Relaxed structures from a DFT study of Zn2SnO4 (P4122) with Si on 6.25% of the Sn sites (7.7×10²⁰ cm⁻³); periodic array of neutral dopants, at the undoped r2SCAN lattice

They can include metastable forms, forms that only their symmetry keeps from distorting, and reference structures, such as a clean host or a free molecule. Many lattices were held, and may come from another functional.

A doped cell (64 O, 1 Si, 15 Sn and 32 Zn atoms), relaxed in r2SCAN on the undoped crystal's lattice:
112
Lattice="6.133 6.133 8.6148 6.133 -6.133 -8.6148 -6.133 6.133 -8.6148" pbc="T T T"
Zn 1.58 1.553 -14.067
O 1.577 -0.047 -12.89
O 2.935 -1.567 -10.853
Zn 1.377 0.005 -10.775
Sn 1.418 3.071 -10.773
O 0.053 1.564 -10.718
O 2.921 1.581 -10.687
Zn 4.585 -1.556 -9.685
Zn 4.578 4.581 -9.689
Zn -1.594 4.665 -9.665
O 1.565 0.064 -8.67
O 1.573 2.931 -8.7
O 4.568 0.064 -8.56
Zn -0.004 1.38 -8.622
Sn 3.066 1.437 -8.615
O 4.564 -3.205 -8.528
O 4.56 2.931 -8.529
O -1.582 2.958 -8.535
Zn -4.539 4.665 -7.564
Zn 1.555 4.581 -7.541
O 6.055 -4.569 -6.51
Sn 4.688 -3.063 -6.461
Zn 4.756 0.005 -6.455
O -0.052 1.562 -6.516
O 3.212 1.581 -6.543
O 6.08 1.564 -6.511
Sn -1.423 3.065 -6.462
Sn 4.715 3.071 -6.457
Zn -1.456 6.139 -6.528
Zn 4.738 6.133 -6.457
O 3.198 -1.567 -6.376
O 6.074 -1.57 -6.419
O -2.916 4.56 -6.379
O -0.077 4.59 -6.429
O 3.205 4.552 -6.373
O 6.089 4.583 -6.429
Zn 1.566 1.553 -5.379
Zn 7.696 1.556 -5.382
Zn 1.51 7.68 -5.401
O 4.55 -2.92 -4.389
O -1.559 3.205 -4.386
O 4.561 3.198 -4.379
O -1.565 6.081 -4.383
O 4.565 6.067 -4.359
Sn 3.059 -1.429 -4.307
Zn 6.126 -1.372 -4.304
O 7.701 -0.066 -4.256
O 4.556 -0.047 -4.34
Sn -3.059 4.703 -4.308
Zn 0 4.742 -4.3
Sn 3.065 4.69 -4.3
Zn 6.14 4.761 -4.31
O 1.556 6.061 -4.256
O 7.705 -2.935 -4.236
O 1.565 -0.052 -4.232
O 1.602 3.174 -4.18
O 7.716 3.213 -4.226
Zn -1.51 1.547 -3.214
Zn 4.553 1.553 -3.162
Zn -1.566 7.686 -3.236
Zn 4.57 7.689 -3.232
O 2.916 -1.573 -2.235
O 6.177 -1.55 -2.186
O 9.061 -1.581 -2.242
Zn 7.528 0 -2.158
Sn 7.578 3.07 -2.154
O 0.091 4.534 -2.172
O 2.936 4.559 -2.228
O 6.192 4.563 -2.196
Sn 1.423 9.198 -2.153
Zn 1.456 0.006 -2.087
O 0.102 1.551 -2.065
O 6.211 1.564 -2.105
O 9.081 1.581 -2.072
Sn 1.49 3.041 -2.092
Zn 1.375 6.125 -2.148
O 0.052 7.695 -2.099
O 2.918 7.71 -2.071
O 2.996 1.57 -1.84
Zn 4.563 4.53 -1.06
O 7.679 0.069 -0.056
O 7.702 2.928 -0.086
O 1.582 9.09 -0.08
O 1.771 0.234 0.002
O 4.362 0.234 -0.002
Zn 0.064 1.375 0.037
Zn 6.069 1.375 -0.037
Sn 9.199 1.433 0
Si 3.066 1.461 0
O 1.742 2.817 -0.036
O 4.39 2.817 0.036
O 1.569 6.187 -0.045
O 4.564 6.187 0.045
Zn 0.004 7.513 0.007
Sn 3.066 7.574 0
O 10.72 0.069 0.056
Zn 1.57 4.53 1.06
Zn 7.681 4.577 1.07
O 3.137 1.57 1.84
O 6.031 1.551 2.065
O 9.318 1.581 2.072
Sn 4.643 3.041 2.092
Zn 4.758 6.125 2.148
O 3.215 7.71 2.071
O 6.042 4.534 2.172
O 3.197 4.559 2.228
O 4.531 3.174 4.18
Sn 3.068 4.69 4.3
Zn 6.133 4.742 4.3
O 4.577 6.061 4.256
O 7.692 3.205 4.386
O 6.21 4.59 6.429
